Computed values

substitutional Pd on the Ni site at the NiSi2(111)/Si(111) interface, type B orientation, 1.95×10¹⁴/cm² | r²SCAN (remark: another sort of site lies lower; an idealized interface; this method failed its lab check) | n-type Schottky barrier height: 0.65 eV | Schottky barrier height to p-type material, φ_Bp: 0.13 eV
SrGa4 (112) grown on RbIO3 (11-20) | r2SCAN+rVV10 (remark: this method failed a lab check: work of separation) | ideal work of separation (W_sep): 0.54 J m-2
GaS/ZrNI heterobilayer | HSE06 with r2SCAN's spin-orbit shift | calculated bandgap of ZrNI: 1.168 eV | calculated bandgap of GaS: 3.297 eV
Mg4Ta2O9 (0001) contacted by Ti2GaC (0001) | r2SCAN+rVV10 with HSE06 band edges (remark: this method failed a lab check: a barrier's change between two metals on one substrate) | φ_Bn: 0.36 eV | φ_Bp: 5.53 eV
Cl as an interstitial at the interface of NiSi(212) on Si(001), 1.69×10¹⁴ per cm² | HSE06 (remark: another sort of site lies lower; an idealized interface; the same calculation in r2SCAN failed its lab check) | n-type Schottky barrier height: 0.50 eV | Schottky barrier height to p-type material, φ_Bp: 0.65 eV
Zr (0001) deposited on Sr-terminated SrHfO3 (010) | r2SCAN+rVV10 (remark: this method failed a lab check: a work of adhesion's change between two substrates) | separation work: 1.59 J m-2 | interfacial work of adhesion (bounded above by 2γ of the metal): 1.59 J m-2 | Young contact angle θ_Y: 101 deg
NiSi/Si (100) interface | r2SCAN with HSE06 band edges (remark: this method failed its lab check) | φ_Bn: 0.57 eV | φ_Bp: 0.55 eV [experiment: NiSi on Si: Schottky barrier for electrons 0.66 eV (n-type Si, polycrystalline silicide, same on (111) and (100)), Schottky barrier for holes 0.4 eV (optical barrier height, p-type Si, photoresponse)]
PdH/Si (111) interface | r2SCAN with HSE06 band edges (remark: this method failed its lab check) | φ_Bn: 0.61 eV | φ_Bp: 0.51 eV